Computed values

an α-In2Se3-type monolayer of Ga2S3 (at +2% biaxial strain, relaxed from a polar start, fourfold metal below and sixfold above) was studied in HSE06 on r²SCAN+rVV10 geometries (remark: not checked against measurements), where its valence band edge relative to the vacuum level above the top surface (at 0.32 of the distance from Γ to M) equals -7.620 eV and its E_CBM at Γ w.r.t. the vacuum above the top surface equals -5.049 eV.
parallel-stacked bilayer WS₂ in AbA BcB registry (strain: -1% biaxial, stacking order: bottom → top, anions: uppercase) was studied in optB86b-vdW (remark: not checked against measurements), where its vacuum-aligned VBM (upper-side vacuum) equals -5.630 eV and its conduction band edge Ec relative to the vacuum level on the upper side equals -4.123 eV.
monolayer MoSSe (S-Mo-Se from bottom to top) on monolayer MoSe₂ with AbA CbC stacking (stacking listed bottom to top, anions in uppercase, layers strained to a common in-plane lattice constant) was studied in rev-vdW-DF2 with spin-orbit coupling (remark: not checked against measurements), where its E_VBM(K) − E_vac (top side) equals -4.781 eV, its VBM weight on layer 1 from the bottom equals 99 %, its VBM weight on layer 2 from the bottom equals 1 %, its E_CBM at K w.r.t. the vacuum above the top surface equals -4.011 eV, its fraction of the CBM probability density in layer 1 from the bottom equals 0.00 % and its fraction of the CBM probability density in layer 2 from the bottom equals 100 %.
an AbA CaC BcB CbC stacked MoS₂ multilayer (layer number N = 4) (stacking sequence read from the bottom up, capital letters denote anions) was studied in r²SCAN+rVV10 (remark: not checked against measurements), where its zone-center VBM energy with the top-side vacuum level set to zero equals -5.499 eV, its VBM weight on layer 1 from the bottom equals 19 %, its VBM weight on layer 2 from the bottom equals 49 %, its VBM weight on layer 3 from the bottom equals 28 %, its VBM weight on layer 4 from the bottom equals 5 % and its E_CBM at K w.r.t. the vacuum above the top surface equals -4.387 eV.